DFT results

Within HSE06 on r²SCAN+rVV10 geometries, substitutional Gd on the Al site at the 180° domain wall lying in the (11-20) plane of wurtzite AlN (armchair IDB with a defect of charge 0 per 107 Å² of wall, coherent flat-wall migration) (remark: not checked against measurements) is found to have a domain-wall step barrier through the defect, easier direction of 1.835 eV, a domain-wall step barrier through the defect, harder direction of 1.835 eV, a maximum cumulative energy rise as the domain wall passes the defect, easier direction of 2.156 eV, an overall energy barrier for the domain wall to pass the defect, harder direction of 2.156 eV and a ΔE‡ for motion of the undefected domain wall, same area of wall of 2.017 eV. Within r²SCAN+rVV10, substitutional nitrogen at the O site in the 180° polarization domain wall lying on (010) in Pca2_1 Hf0.5Zr0.5O2 (with the tetragonal pattern reversed and the polar layers in register, which is locally Pbca, cations ordered in planes that alternate along c, at +1% biaxial strain across the polar axis, charge -1, defect at (0.25, 0.25, 0.25) of the non-polar parent's cell, 4-fold O site, one defect per 53 Å² of wall, wall moving with oxygen crossing the cation plane) (remark: not checked against measurements; uncorrected for its images' field, which can attract the wall) is found to have a domain-wall step barrier through the defect, easier direction of 0.791 eV, a domain-wall step barrier through the defect, harder direction of 0.801 eV, a maximum cumulative energy rise as the domain wall passes the defect, easier direction of 0.859 eV and an overall energy barrier for the domain wall to pass the defect, harder direction of 0.877 eV. substitutional B on the Al site at the 180° domain wall lying in the (21-30) plane of wurtzite AlN (inversion domain boundary (IDB*) stepping via migration of its kinks, kink spacing 2½ cells, +2% biaxial strain normal to the polar axis, q = 0, 82 Å² of wall per defect) was studied in HSE06 on r²SCAN+rVV10 geometries (remark: not checked against measurements), where its domain-wall step barrier through the defect, easier direction equals 0.648 eV, its domain-wall step barrier through the defect, harder direction equals 0.652 eV, its maximum cumulative energy rise as the domain wall passes the defect, easier direction equals 0.973 eV, its overall energy barrier for the domain wall to pass the defect, harder direction equals 0.974 eV and its ΔE‡ for motion of the undefected domain wall, same area of wall equals 0.824 eV. Sc in place of Li at the 180° domain wall on (11-20) in R3c LiNbO3 (the Y wall, charge +2, defect at (0.25, 0.25, 0.25) of the non-polar parent's rhombohedral cell, one defect per 82 Å² of wall) was studied in PBEsol on r²SCAN+rVV10 geometries (remark: not checked against measurements; uncorrected for its images' field, which can attract the wall), where its domain-wall step barrier through the defect, easier direction equals 0.564 eV, its domain-wall step barrier through the defect, harder direction equals 0.602 eV, its maximum cumulative energy rise as the domain wall passes the defect, easier direction equals 0.660 eV and its overall energy barrier for the domain wall to pass the defect, harder direction equals 0.673 eV. H in place of N at the 180° domain wall on (10-10) in wurtzite AlN (the zigzag inversion boundary IDB*, charge +2, one defect per 93 Å² of wall, wall moving held flat) was studied in r²SCAN on r²SCAN+rVV10 geometries (remark: not checked against measurements; uncorrected for its images' field, which can attract the wall), where its domain-wall step barrier through the defect, easier direction equals 2.528 eV, its domain-wall step barrier through the defect, harder direction equals 3.314 eV, its maximum cumulative energy rise as the domain wall passes the defect, easier direction equals 3.669 eV and its overall energy barrier for the domain wall to pass the defect, harder direction equals 3.743 eV. Within r²SCAN on r²SCAN+rVV10 geometries, Lu in place of Al at the 180° domain wall on (11-20) in wurtzite AlN (the armchair inversion boundary, charge 0, one defect per 107 Å² of wall, wall moving held flat) (remark: not checked against measurements) is found to have a domain-wall step barrier through the defect, easier direction of 1.876 eV, a domain-wall step barrier through the defect, harder direction of 1.876 eV, a maximum cumulative energy rise as the domain wall passes the defect, easier direction of 2.149 eV, an overall energy barrier for the domain wall to pass the defect, harder direction of 2.149 eV and a ΔE‡ for motion of the undefected domain wall, same area of wall of 2.048 eV. Within LDA on r²SCAN+rVV10 geometries, substitutional Cd on the Al site at the 180° domain wall lying in the (10-10) plane of wurtzite AlN (IDB*-type inversion domain wall (zigzag), defect in the -1 charge state, areal defect density 1/93 Å⁻², flat-wall migration) (remark: not checked against measurements; uncorrected for its images' field, which can attract the wall) is found to have a domain-wall step barrier through the defect, easier direction of 3.113 eV, a domain-wall step barrier through the defect, harder direction of 3.397 eV, a maximum cumulative energy rise as the domain wall passes the defect, easier direction of 3.377 eV and an overall energy barrier for the domain wall to pass the defect, harder direction of 3.416 eV. substitutional yttrium at the Hf site in the 180° polarization domain wall lying on (100) in Pca2_1 HfO2 (unflipped tetragonal distortion, zero polar-layer shift across the wall, q = -1, defect at x = 0, y = 0, z = 0 of the nonpolar parent cell, areal density 1/(51 Å²) on the wall, wall migration with oxygen remaining in the same tetrahedral hole) was studied in HSE06 on r²SCAN+rVV10 geometries (remark: not checked against measurements; the fixed cell favours places midway through a step; depends on the cell's width; uncorrected for its images' field, which can attract the wall), where its domain-wall step barrier through the defect, easier direction equals 0.067 eV, its domain-wall step barrier through the defect, harder direction equals 0.070 eV, its maximum cumulative energy rise as the domain wall passes the defect, easier direction equals 0.410 eV and its overall energy barrier for the domain wall to pass the defect, harder direction equals 0.413 eV. Within PBEsol on r²SCAN+rVV10 geometries, substitutional zirconium at the Hf site in the 180° polarization domain wall lying on (010) in Pca2_1 Hf0.5Zr0.5O2 (with the tetragonal pattern kept and the polar layers in register, cations ordered in planes that alternate along c, at -2% biaxial strain across the polar axis, charge 0, defect at (0, 0, 0) of the non-polar parent's cell, one defect per 53 Å² of wall, wall moving with oxygen staying in its cation tetrahedron) (remark: not checked against measurements; corrected for a drift in the clean cell's energy) is found to have a domain-wall step barrier through the defect, easier direction of 0.129 eV, a domain-wall step barrier through the defect, harder direction of 0.174 eV, a maximum cumulative energy rise as the domain wall passes the defect, easier direction of 0.196 eV and an overall energy barrier for the domain wall to pass the defect, harder direction of 0.204 eV. Zr in place of Ti at the 180° domain wall on (110) in tetragonal PbTiO3 (with a and b clamped to SrTiO3, charge 0, defect at (0.5, 0.5, 0.5) of the non-polar parent's cell, one defect per 91 Å² of wall) was studied in LDA on r²SCAN+rVV10 geometries (remark: not checked against measurements; may not be converged with the cell's length), where its domain-wall step barrier through the defect, easier direction equals 0.150 eV, its domain-wall step barrier through the defect, harder direction equals 0.151 eV, its maximum cumulative energy rise as the domain wall passes the defect, easier direction equals 0.470 eV, its overall energy barrier for the domain wall to pass the defect, harder direction equals 0.471 eV and its ΔE‡ for motion of the undefected domain wall, same area of wall equals 0.373 eV. Within r²SCAN on r²SCAN+rVV10 geometries, substitutional Y on the Ga site at the 180° domain wall lying in the (10-10) plane of wurtzite GaN (IDB*-type inversion domain wall (zigzag), defect in the 0 charge state, areal defect density 1/99 Å⁻², flat-wall migration) (remark: not checked against measurements) is found to have a domain-wall step barrier through the defect, easier direction of 3.352 eV, a domain-wall step barrier through the defect, harder direction of 3.570 eV, a maximum cumulative energy rise as the domain wall passes the defect, easier direction of 3.558 eV, an overall energy barrier for the domain wall to pass the defect, harder direction of 3.578 eV and a ΔE‡ for motion of the undefected domain wall, same area of wall of 3.418 eV. Within r²SCAN+rVV10, Bi in place of Hf at the 180° domain wall on (010) in polar orthorhombic (Pca21) Hf0.5Zr0.5O2 (with the tetragonal pattern reversed and the polar layers in register, which is locally Pbca, cations ordered in planes that alternate along c, charge -1, defect at (0, 0, 0) of the non-polar parent's cell, one defect per 53 Å² of wall, wall moving with oxygen crossing the cation plane) (remark: not checked against measurements; uncorrected for its images' field, which can attract the wall) is found to have a domain-wall step barrier through the defect, easier direction of 0.788 eV, a domain-wall step barrier through the defect, harder direction of 0.864 eV, a maximum cumulative energy rise as the domain wall passes the defect, easier direction of 0.825 eV and an overall energy barrier for the domain wall to pass the defect, harder direction of 0.895 eV. Within r²SCAN on r²SCAN+rVV10 geometries, substitutional fluorine at the O site in the 180° polarization domain wall lying on (010) in Pca2_1 HfO2 (tetragonal mode preserved across the wall, polar layers in registry, charge state +1, defect at (0.25, 0.75, 0.25) in the nonpolar parent cell, 3-fold coordinated O site, one defect per 53 Å² of wall, wall motion with O remaining inside its cation tetrahedron) (remark: not checked against measurements; uncorrected for its images' field, which can attract the wall) is found to have a domain-wall step barrier through the defect, easier direction of 0.314 eV, a domain-wall step barrier through the defect, harder direction of 0.315 eV, a maximum cumulative energy rise as the domain wall passes the defect, easier direction of 0.319 eV and an overall energy barrier for the domain wall to pass the defect, harder direction of 0.322 eV. Within r²SCAN+rVV10, substitutional Ca on the Al site at the 180° domain wall lying in the (11-20) plane of wurtzite AlN (armchair IDB with a defect of charge -1 per 107 Å² of wall, coherent flat-wall migration) (remark: not checked against measurements; uncorrected for its images' field, which can attract the wall) is found to have a domain-wall step barrier through the defect, easier direction of 1.848 eV, a domain-wall step barrier through the defect, harder direction of 1.848 eV, a maximum cumulative energy rise as the domain wall passes the defect, easier direction of 2.199 eV and an overall energy barrier for the domain wall to pass the defect, harder direction of 2.199 eV. substitutional Hf on the Al site at the 180° domain wall lying in the (11-20) plane of wurtzite AlN (armchair IDB with a defect of charge +1 per 107 Å² of wall, coherent flat-wall migration) was studied in r²SCAN on r²SCAN+rVV10 geometries (remark: not checked against measurements; uncorrected for its images' field, which can attract the wall), where its domain-wall step barrier through the defect, easier direction equals 1.789 eV, its domain-wall step barrier through the defect, harder direction equals 1.789 eV, its maximum cumulative energy rise as the domain wall passes the defect, easier direction equals 2.070 eV and its overall energy barrier for the domain wall to pass the defect, harder direction equals 2.070 eV. Within LDA on r²SCAN+rVV10 geometries, the Si-for-Al and C-for-N co-substitution pair at the (10-10) 180° domain wall of wurtzite-structure AlN (zigzag IDB* wall, defect with q = 0 at (0.333, 0.667, 0) + (0.333, 0.667, -0.5) (non-polar parent cell, fractional), A_wall = 93 Å² per defect, flat-wall switching path) (remark: not checked against measurements) is found to have a domain-wall step barrier through the defect, easier direction of 2.271 eV, a domain-wall step barrier through the defect, harder direction of 3.270 eV, a maximum cumulative energy rise as the domain wall passes the defect, easier direction of 3.162 eV, an overall energy barrier for the domain wall to pass the defect, harder direction of 3.813 eV and a ΔE‡ for motion of the undefected domain wall, same area of wall of 2.976 eV. Within HSE06 on r²SCAN+rVV10 geometries, substitutional O on the N site at the 180° domain wall lying in the (10-10) plane of wurtzite AlN (zigzag IDB* held planar during migration, -2% biaxial strain normal to the polar axis, one defect in charge state +1 per 92 Å² of boundary) (remark: not checked against measurements; uncorrected for its images' field, which can attract the wall) is found to have a domain-wall step barrier through the defect, easier direction of 3.530 eV, a domain-wall step barrier through the defect, harder direction of 3.784 eV, a maximum cumulative energy rise as the domain wall passes the defect, easier direction of 3.929 eV and an overall energy barrier for the domain wall to pass the defect, harder direction of 3.976 eV. Within HSE06 on r²SCAN+rVV10 geometries, Zr in place of Hf at the 180° domain wall on (010) in polar orthorhombic (Pca21) HfO2 (with the tetragonal pattern reversed and the polar layers in register, which is locally Pbca, at +1% biaxial strain across the polar axis, charge 0, defect at (0, 0, 0) of the non-polar parent's cell, one defect per 53 Å² of wall, wall moving with oxygen crossing the cation plane) (remark: not checked against measurements) is found to have a domain-wall step barrier through the defect, easier direction of 0.973 eV, a domain-wall step barrier through the defect, harder direction of 0.976 eV, a maximum cumulative energy rise as the domain wall passes the defect, easier direction of 0.977 eV, an overall energy barrier for the domain wall to pass the defect, harder direction of 0.977 eV and a ΔE‡ for motion of the undefected domain wall, same area of wall of 0.973 eV. Within HSE06 on r²SCAN+rVV10 geometries, Zr replacing a host Nb atom at the 180° domain wall lying in the (11-20) plane of ferroelectric LiNbO3 (R3c) (Y wall, defect charge -1 e, site (0.5, 0.5, 0.5) of the paraelectric rhombohedral parent cell, A_wall = 82 Å² per defect) (remark: not checked against measurements; uncorrected for its images' field, which can attract the wall) is found to have a domain-wall step barrier through the defect, easier direction of 0.102 eV, a domain-wall step barrier through the defect, harder direction of 0.103 eV, a maximum cumulative energy rise as the domain wall passes the defect, easier direction of 0.328 eV and an overall energy barrier for the domain wall to pass the defect, harder direction of 0.330 eV. Within LDA on r²SCAN+rVV10 geometries, an O vacancy at the 180° domain wall on (010) in polar orthorhombic (Pca2₁) HfO2 (tetragonal order reversed and polar layers in registry across the DW (local Pbca structure), defect charge 0, site (0.25, 0.75, 0.25) of the nonpolar reference cell, O site coordination 3, 1 defect/106 Å² of DW, DW propagation by O displacement across the cation plane) (remark: not checked against measurements) is found to have a domain-wall step barrier through the defect, easier direction of 1.293 eV, a domain-wall step barrier through the defect, harder direction of 1.355 eV, a maximum cumulative energy rise as the domain wall passes the defect, easier direction of 1.576 eV, an overall energy barrier for the domain wall to pass the defect, harder direction of 1.591 eV and a ΔE‡ for motion of the undefected domain wall, same area of wall of 1.542 eV. Within HSE06 on r²SCAN+rVV10 geometries, Mg in place of Ti paired with a vacancy of O at the 180° domain wall on (100) in tetragonal BaTiO3 (with a and b clamped to SrTiO3, charge 0, defect at (0.5, 0.5, 0.5) and (0.5, 0.5, 0) of the non-polar parent's cell, one defect per 65 Å² of wall, wall moving held flat) (remark: not checked against measurements; the defect partly reverses its neighbours; may not be converged with the cell's length) is found to have a domain-wall step barrier through the defect, easier direction of 0.168 eV, a domain-wall step barrier through the defect, harder direction of 0.174 eV, a maximum cumulative energy rise as the domain wall passes the defect, easier direction of 0.440 eV and an overall energy barrier for the domain wall to pass the defect, harder direction of 0.479 eV. substitutional gadolinium at the Zr site in the 180° polarization domain wall lying on (010) in Pca2_1 ZrO2 (unflipped tetragonal distortion, zero polar-layer shift across the wall, q = -1, defect at x = 0, y = 0, z = 0 of the nonpolar parent cell, areal density 1/(54 Å²) on the wall, wall migration with oxygen remaining in the same tetrahedral hole) was studied in LDA on r²SCAN+rVV10 geometries (remark: not checked against measurements; the wall slides freely from some places; uncorrected for its images' field, which can attract the wall), where its domain-wall step barrier through the defect, easier direction equals 0.028 eV, its domain-wall step barrier through the defect, harder direction equals 0.193 eV, its maximum cumulative energy rise as the domain wall passes the defect, easier direction equals 0.410 eV and its overall energy barrier for the domain wall to pass the defect, harder direction equals 0.411 eV. Within r²SCAN+rVV10, substitutional Be on the Al site at the 180° domain wall lying in the (10-10) plane of wurtzite AlN (IDB*-type inversion domain wall (zigzag), defect in the -1 charge state, areal defect density 1/93 Å⁻², flat-wall migration) (remark: not checked against measurements; uncorrected for its images' field, which can attract the wall) is found to have a domain-wall step barrier through the defect, easier direction of 2.770 eV, a domain-wall step barrier through the defect, harder direction of 2.966 eV, a maximum cumulative energy rise as the domain wall passes the defect, easier direction of 3.268 eV and an overall energy barrier for the domain wall to pass the defect, harder direction of 3.268 eV. substitutional nitrogen at the O site in the 180° polarization domain wall lying on (010) in Pca2_1 HfO2 (with the tetragonal pattern reversed and the polar layers in register, which is locally Pbca, at +1% biaxial strain across the polar axis, charge -1, defect at (0.25, 0.75, 0.25) of the non-polar parent's cell, 3-fold O site, one defect per 53 Å² of wall, wall moving with oxygen crossing the cation plane) was studied in r²SCAN on r²SCAN+rVV10 geometries (remark: not checked against measurements; uncorrected for its images' field, which can attract the wall), where its domain-wall step barrier through the defect, easier direction equals 0.890 eV, its domain-wall step barrier through the defect, harder direction equals 0.955 eV, its maximum cumulative energy rise as the domain wall passes the defect, easier direction equals 0.969 eV and its overall energy barrier for the domain wall to pass the defect, harder direction equals 1.007 eV. Sc in place of Al paired with O in place of N at the 180° domain wall on (10-10) in wurtzite AlN (the zigzag inversion boundary IDB*, charge +1, defect at (0.333, 0.667, 0) and (0.333, 0.667, -0.5) of the non-polar parent's cell, one defect per 93 Å² of wall, wall moving held flat) was studied in PBEsol on r²SCAN+rVV10 geometries (remark: not checked against measurements; uncorrected for its images' field, which can attract the wall), where its domain-wall step barrier through the defect, easier direction equals 2.961 eV, its domain-wall step barrier through the defect, harder direction equals 3.126 eV, its maximum cumulative energy rise as the domain wall passes the defect, easier direction equals 3.126 eV and its overall energy barrier for the domain wall to pass the defect, harder direction equals 3.177 eV. Within r²SCAN+rVV10, Sc_Ga–V_N pair at the 180° (10-10) DW in wurtzite-phase GaN (zigzag IDB* wall, defect with q = +1 at (0.333, 0.667, 0) + (0.333, 0.667, -0.5) (non-polar parent cell, fractional), A_wall = 99 Å² per defect, flat-wall switching path) (remark: not checked against measurements; uncorrected for its images' field, which can attract the wall) is found to have a domain-wall step barrier through the defect, easier direction of 3.090 eV, a domain-wall step barrier through the defect, harder direction of 3.460 eV, a maximum cumulative energy rise as the domain wall passes the defect, easier direction of 3.853 eV and an overall energy barrier for the domain wall to pass the defect, harder direction of 3.912 eV. a Pb-site vacancy defect within a 180° ferroelectric domain wall lying in the (100) plane of tetragonal PbTiO3 (pseudomorphic to SrTiO3, q = -2, defect coordinates (0, 0, 0) referred to the non-polar parent structure, defect coverage of one per 65 Å² of wall, planar wall displacement) was studied in r²SCAN on r²SCAN+rVV10 geometries (remark: not checked against measurements; uncorrected for its images' field, which can attract the wall), where its domain-wall step barrier through the defect, easier direction equals 0.254 eV, its domain-wall step barrier through the defect, harder direction equals 0.381 eV, its maximum cumulative energy rise as the domain wall passes the defect, easier direction equals 0.525 eV and its overall energy barrier for the domain wall to pass the defect, harder direction equals 0.526 eV. substitutional Na_Ba at the 180° domain boundary on (100) in tetragonal BaTiO3 (pseudomorphic to SrTiO3, q = -1, defect coordinates (0, 0, 0) referred to the non-polar parent structure, defect coverage of one per 65 Å² of wall, planar wall displacement) was studied in HSE06 on r²SCAN+rVV10 geometries (remark: not checked against measurements; the defect partly reverses its neighbours; uncorrected for its images' field, which can attract the wall; may not be converged with the cell's length), where its domain-wall step barrier through the defect, easier direction equals 0.446 eV, its domain-wall step barrier through the defect, harder direction equals 0.496 eV, its maximum cumulative energy rise as the domain wall passes the defect, easier direction equals 0.498 eV and its overall energy barrier for the domain wall to pass the defect, harder direction equals 0.498 eV. Within PBEsol on r²SCAN+rVV10 geometries, substitutional Co on the Zn site at the 180° domain wall lying in the (21-30) plane of wurtzite ZnO (IDB* inversion domain boundary, kinks every 2½ unit cells, wall step by motion of these kinks, defect charge 0, 1 defect per 89 Å² of wall) (remark: not checked against measurements; one structure has almost no gap) is found to have a domain-wall step barrier through the defect, easier direction of 0.530 eV, a domain-wall step barrier through the defect, harder direction of 0.532 eV, a maximum cumulative energy rise as the domain wall passes the defect, easier direction of 0.530 eV and an overall energy barrier for the domain wall to pass the defect, harder direction of 0.532 eV. substitutional scandium at the Hf site in the 180° polarization domain wall lying on (010) in Pca2_1 Hf0.5Zr0.5O2 (wall preserving the tetragonal pattern and polar-layer registry, alternating cation layers stacked along c, defect of charge -1 at (0, 0, 0) in the nonpolar parent cell, one per 53 Å² of wall, oxygen shifting only within its metal tetrahedron as the wall advances) was studied in r²SCAN on r²SCAN+rVV10 geometries (remark: not checked against measurements; uncorrected for its images' field, which can attract the wall), where its domain-wall step barrier through the defect, easier direction equals 0.080 eV, its domain-wall step barrier through the defect, harder direction equals 0.196 eV, its maximum cumulative energy rise as the domain wall passes the defect, easier direction equals 0.311 eV and its overall energy barrier for the domain wall to pass the defect, harder direction equals 0.311 eV. Within r²SCAN on r²SCAN+rVV10 geometries, a vacancy of Al at the 180° domain wall on (10-10) in wurtzite AlN (the zigzag inversion boundary IDB*, charge -3, one defect per 93 Å² of wall, wall moving held flat) (remark: not checked against measurements; uncorrected for its images' field, which can attract the wall) is found to have a domain-wall step barrier through the defect, easier direction of 1.609 eV, a domain-wall step barrier through the defect, harder direction of 2.594 eV, a maximum cumulative energy rise as the domain wall passes the defect, easier direction of 3.786 eV and an overall energy barrier for the domain wall to pass the defect, harder direction of 3.952 eV. Within HSE06 on r²SCAN+rVV10 geometries, Al in place of Hf paired with a vacancy of O at the 180° domain wall on (110) in polar orthorhombic (Pca21) HfO2 (with the tetragonal pattern reversed and the polar layers in register, charge +1, defect at (0, 0, 0) and (0.25, -0.25, 0.25) of the non-polar parent's cell, 3-fold O site, one defect per 73 Å² of wall, wall moving with oxygen crossing the cation plane) (remark: not checked against measurements; depends on the cell's width; an upper bound; uncorrected for its images' field, which can attract the wall) is found to have a domain-wall step barrier through the defect, easier direction of 0.152 eV, a domain-wall step barrier through the defect, harder direction of 0.964 eV, a maximum cumulative energy rise as the domain wall passes the defect, easier direction of 1.157 eV and an overall energy barrier for the domain wall to pass the defect, harder direction of 1.158 eV.